Calculated properties

PBEsol ΔSCF on r²SCAN+rVV10 geometries predicts that a C atom (in CH3; bonded to 3 H, and to Si of the surface) of reacted SiMe3(NMe2) (split into C4H12NSi (on C and Si) and CH3 (on Si)) on bare 4H-polytype SiC(11-20) (surface concentration Γ = 0.93 nm⁻²) (remark: not checked against measurements; other products may be lower) has a XPS chemical shift of C 1s with respect to C bonded to 3 H and one Si in gaseous (dimethylamino)trimethylsilane of -0.88 eV.
hybrid DFT (HSE06) predicts that the F–F complex (F_O–F_O) in theta-Al2O3 [C2/m] (charge -1, spin 1/2, on the O site with 3 Al at a mean 1.83 Å and the O site with 3 Al at a mean 1.79 Å, about C1 symmetry, nucleus: F with 3 Al at 1.96 to 2.02 Å and 1 F at 2.14 Å, part of the defect, 1.98 Å from the atom with the most spin) (remark: in a test radical the isotropic part was over 25% off the all-electron value) has a smallest-magnitude principal value of the ¹⁹F hyperfine tensor of 146 MHz, a principal fluorine-19 hyperfine coupling of intermediate magnitude of 150 MHz, a principal fluorine-19 hyperfine coupling of greatest magnitude of 216 MHz and an A_FC^core(¹⁹F) of -11.4 MHz.
rev-vdW-DF2 gives Al(CH3CH(CH2)CH3)2(acac) adsorbed on Al/Cu-terminated η2-CuAl(001) (axes b < c < a) (acac: acetylacetonate) a d_min(O–Al), adsorbate O to surface Al of 1.87 Å, a d_min(C–Al), adsorbate C to surface Al of 2.13 Å, a longest Al–C bond in the adsorbed species of 2.00 Å, a longest C-C bond length in the adsorbate of 1.55 Å, a longest Al–O bond in the adsorbed species of 1.89 Å and a longest C–O bond in the adsorbed species of 1.50 Å.
LAK with a full core hole on r²SCAN geometries gives an O atom (neighbours Zn at 1.93 Å (which has 4 O), Zn at 1.95 Å (4 O), In at 2.10 Å (5 O), Zn at 2.31 Å (4 O)) in amorphous InGaZnO4 with a low mass density of 5.24 g cm⁻³ (quenched sample no. 8, free of defects, convolved with a 1 eV broadening function, energies calibrated on the observed peak of ZnO) (remark: such values missed their lab check; a learned potential made the glass) an O K-edge absorption threshold (taken at a cross-section of 0.25 Mb) of 531.63 eV, an O K-edge XAS intensity-weighted average energy (IWAE, 528–548 eV) of 538.31 eV, an E_peak (O K-edge XAS, peak 1 of 4) of 534.1 eV, an O K-edge photoabsorption peak location (no. 2 of 4) of 536.7 eV, an O K-edge photoabsorption peak location (no. 3 of 4) of 539.6 eV and a photon energy of the 4th of 4 absorption maxima at the oxygen K edge of 542.8 eV.
r²SCAN ΔSCF on r²SCAN+rVV10 geometries predicts that a C atom (in C8H20N2Si; bonded to N and 3 C; C-N 1.51 Å, C-C 1.52 to 1.53 Å) of reacted SiH2(NHtBu)2 (split into C8H20N2Si (on Ir) and 2 × H (on Ir)) on clean Ir(111) (surface concentration Γ = 0.63 nm⁻²) (remark: its lab check passed, but had no case like this; other products may be lower) has a C 1s binding energy (referenced to the Fermi level, calibrated to one measured line) of 285.72 eV.
DFT (r2SCAN) gives an extra Mg atom in amorphous Ru80P20 (relaxed from the largest voids, mean over sites) (remark: not checked against measurements; a learned potential made the glass; other atoms move most in some hops; some hops end in hardly any well) a solution energy at the saddle point of the lowest-barrier hop, relative to bulk Mg of 1.85 eV.
CCSD(T)//ωB97X-D3(BJ) predicts that the gas-phase protolysis Ga(CH3O)2(CH3) + CH3OH → Ga(CH3O)3 + CH4 (remark: the same calculation in ωB97M-V missed its lab check on activation energies; its basis overbinds saddles with such heavy atoms, so the barrier is probably too low) has a singlet TS enthalpy relative to isolated reactants (T = 298 K) of 66.0 kJ/mol.
DFT (r2SCAN) predicts that the 13 non-hydroxyl O atoms (those within 4 Å of the defect) at interstitial H (charge +1; as a hydroxyl; nearest metals Ga at 2.5 Å, Ga at 2.6 Å, In at 2.7 Å, Ga at 3.2 Å and Ga at 3.4 Å) in a-InGaO (In:Ga = 1:5) (remark: not checked against measurements; a learned potential made the glass; includes a lasting rearrangement of the glass; without the cell's charged background, about 0.2 eV higher per unit of positive charge) has a mean O 1s binding energy shift in the initial-state approximation, relative to the same atoms without the defect of 0.06 eV.
rev-vdW-DF2 predicts that Al(CH3)2Cl adsorbed on Al/Ni-terminated NiAl(110) precovered with 1.2 iPr-amd per nm² (1.64 nm² cell, iPr-amd: N,N'-diisopropylacetamidinate) (remark: this method missed its lab check on clean surfaces) has an adsorption energy (negative values indicate binding) of -0.91 eV.
r²SCAN+rVV10 gives a shorted capacitor of wurtzite Al0.67Sc0.33N (0001) on Ti-ended TiN(111) and under W(110) (8 cation planes thick, ordered alloy with zigzag chains of the rarer cation, rock-salt TiN and bcc W strained to fit the film, abrupt single-domain model, polarized toward the top interface, planes counted from the interface that the polarization points away from) (remark: not checked against measurements; the bottom electrode is strained by up to 5.6%) an average atoms-in-molecules (AIM) charge per cation in cation layer 7 of 2.22 e and an average atoms-in-molecules (AIM) charge per cation in cation layer 8 of 2.08 e.
r²SCAN molecular dynamics gives the recoil ejection of GeF from the surface of surface formed when 1.6 F atoms per nm² are added to clean Ge(100) with p(2×2) dimer buckling (single trajectory, recoil energy 5.713 eV, whole GeF group kicked along the outward surface normal, 3 Ge–Ge bonds to the surface, group's Ge atom 1.68 Å below the topmost atom, 1.28 nm² cell, 0 K) a F_restoring on GeF at t = 176.94 fs of 0.51 eV/Å and a F_restoring on GeF at t = 225.97 fs of 0.24 eV/Å.
hybrid DFT (HSE06) gives N on O's site with added H near the interface of amorphous HfO2 on amorphous InGaZn4O7 (6.7 Å into the amorphous InGaZn4O7 from interface 1) (remark: one site in one model; includes a wider rearrangement of the stack; an unsure charge correction; its depth differs with its charge; the passivant doesn't stay bonded at the defect; not checked against measurements) a binding energy (positive if bound) relative to interstitial H 5.8 Å into the amorphous InGaZn4O7, Fermi level at the VBM of amorphous InGaZn4O7 of 0.72 eV.